Calculated properties

According to r²SCAN ΔSCF, a Nb-for-W substitution adjacent to a Se-site vacancy (Nb_{W}–V_{Se}) in 2H-WSe2 (2H polytype, at the measured lattice, charge -1, atom: Nb with 5 Se at 2.54 to 2.57 Å and 4 W at 3.11 to 3.27 Å, part of the defect) (remark: such values missed their lab check, which had only other elements) has a core-level Nb 3d binding-energy shift (relative to Nb on W's site at charge -1) of 0.09 eV, an initial-state part of the Nb 3d shift (relative to Nb on W's site at charge -1) of 0.13 eV and a final-state (screening) part of the Nb 3d shift (relative to Nb on W's site at charge -1) of -0.04 eV.